formula  space group  case  theory  remark  specific surface energy [J m⁻²]
Ti3Nb2Fe3Ru2Sb5  Imm2, No. 44  (071) surface plane  GGA-PBEsol  -  1.83
La4Cr4O11  P2/c, No. 13  (100) surface plane  r2SCAN+U  -  1.44
W3Al8  C2/m  (10-1) surface  r²SCAN  -  2.04
NbO(PO4)  I-4m2, No. 119  (001) surface plane  r²SCAN  -  1.00
HgIn2SnAs4  I-42m, No. 121  (211) surface plane  r2SCAN+rVV10  -  0.73
Mn3PdF8  R-3, No. 148  (0001) surface plane  r²SCAN  -  0.55
RbCdInBi2  P2/m, No. 10  (20-1) surface plane  r2SCAN+rVV10  -  0.39
Ni12Al11Si  P-3m1, No. 164  (21-30) surface plane, no spin  r²SCAN  -  1.88
HfMn3Co8Si4  Pm-3m, No. 221  (211) surface plane  r²SCAN  -  2.62
LiFe4N4  P-43m, No. 215  (100) surface plane  r²SCAN  -  1.02
Ti2Mn2FeAl  Cmcm, No. 63  (101) surface plane  r²SCAN  -  1.97
PdPb2Se  R-3m, No. 166  (01-15) surface plane  r2SCAN+rVV10  perhaps lowered by a distortion  0.51
Pb3SnTe4  P4/mmm  (111) surface  r2SCAN+rVV10  -  0.37
FrAu  Pm-3m, No. 221  (221) surface plane  r²SCAN  -  0.21
PbMn2F6  Pmn21  (011) surface  r2SCAN+U  -  0.35
Nb12MoSn3  Pmmm, No. 47  (212) surface plane  r²SCAN  -  2.23